Simulation summary

| compound | space group | functional | remark | mixing energy relative to ThRhAl and ThRhGa in the P6̄2m structure [meV per atom] |
|---|---|---|---|---|
| Th₃Rh₃Al₂Ga | Amm2 | DFT (LDA) | doubtful: it includes the strain energy of another functional's geometry | -3.749 |